Calculated properties

Al₂Ga₃BAs₆ (P3m1), under biaxial strain of +1.6% in the (0001) plane by DFT (PBEsol) (remark: without LO-TO splitting) -> top zone-centre optical mode 615 cm^-1
Ga₂Sb₂TeS₃Se₂ (P1), lattice fixed to that of Ga₂Al₂TeS₃Se₂ by DFT (PBEsol) (remark: without LO-TO splitting) -> top zone-centre optical mode 353 cm^-1
Zn₂Ni₂MoTi (P3̄m1) by DFT (PBEsol) (remark: without LO-TO splitting) -> top zone-centre optical mode 301 cm^-1
Cu₃PTe₄ (P4̄3m) by DFT-LDA (remark: without LO-TO splitting) -> top zone-centre optical mode 260 cm^-1
Na₂GeN₂ (I4/mmm), under biaxial strain of -1.5% in the (100) plane by DFT (r2SCAN) (remark: without LO-TO splitting) -> top zone-centre optical mode 995 cm^-1
stannite Cu2HgGeS4 (I-42m) by MACE-MPA-0+D3(BJ) (machine-learned potential) (remark: without LO-TO splitting) -> top zone-centre optical mode 351 cm^-1
Rh3CuAl4 (P4/mmm) by DFT (r2SCAN) (remark: without LO-TO splitting) -> top zone-centre optical mode 402 cm^-1
Cd3HgSe2STe (Cm) by PET-OMat-S+D3(BJ) (machine-learned potential) (remark: without LO-TO splitting) -> top zone-centre optical mode 251 cm^-1
CuAl (P6/mmm), under uniaxial strain of +2.4% in the [11̄00] direction, other dimensions fixed by SevenNet-0 (machine-learned potential) (remark: without LO-TO splitting) -> top zone-centre optical mode 341 cm^-1
IrTiZr (Imma) by DFT (PBEsol) (remark: without LO-TO splitting) -> top zone-centre optical mode 368 cm^-1
BaSc2Y (P4/mmm) by HSE03 (remark: without LO-TO splitting) -> top zone-centre optical mode 176 cm^-1
Zn₃AuPt₂ (P4/mmm), under 1.5 GPa pressure by hybrid DFT (HSE06) (remark: without LO-TO splitting) -> top zone-centre optical mode 213 cm^-1
MoSi₅Sn₆ (P3m1) by DFT (r2SCAN) (remark: without LO-TO splitting) -> top zone-centre optical mode 344 cm^-1
Mg6SO3Se2 (P1) by DFT (PBEsol) (remark: without LO-TO splitting) -> top zone-centre optical mode 546 cm^-1
Ge₃Se₄O₂ (P1) by DFT (r2SCAN) (remark: without LO-TO splitting) -> top zone-centre optical mode 794 cm^-1
NiZrTi₂ (P4/mmm) by PET-OMat-S (machine-learned potential) (remark: without LO-TO splitting) -> top zone-centre optical mode 242 cm^-1